DFT results

At the ωB97M(2)//PBE0-D3(BJ) level, gaseous Fe(acac)3 (acac: acetylacetonato) (remark: a ground state's spin is unsure) shows an energy of the doublet relative to the sextet of -22.7 kJ/mol and an energy of the quartet relative to the sextet of 40.4 kJ/mol.
According to ωB97M(2)//PBE0-D3(BJ), gaseous Fe(Me-amd)3 (Me-amd: N,N'-dimethylacetamidinato) (remark: a ground state's spin is unsure) has an energy of the doublet relative to the sextet of -67.1 kJ/mol and an energy of the quartet relative to the sextet of 12.0 kJ/mol.